Crystal & Space group & Case & Functional & Remark & Result \\
\hline
monoclinic HfO$_{2}$ & #14 & (Cu$_{\mathrm{i}}$ + Sn$_{\mathrm{Hf}}$) complex & r2SCAN meta-GGA & - & metastable transition level above valence band (+1/0) 3.50 eV; metastable transition level above valence band (0/-1) 3.29 eV; metastable transition level above valence band (-1/-2) 4.57 eV \\
monoclinic ZrO$_{2}$ & #14 & (Sr$_{\mathrm{Zr}}$ + Si$_{\mathrm{Zr}}$) complex & HSE06 hybrid DFT & the host may rearrange around Si_Zr–Sr_Zr(0) & metastable transition level above valence band (0/-1) 1.86 eV; metastable transition level below conduction band (0/-1) 3.35 eV \\
HfZrO4 & Pc & La on Hf's site next to Mg on Hf's site, an ordered alloy & r2SCAN meta-GGA & - & metastable transition level above valence band (-1/-2) 0.98 eV; metastable transition level above valence band (-2/-3) 0.80 eV \\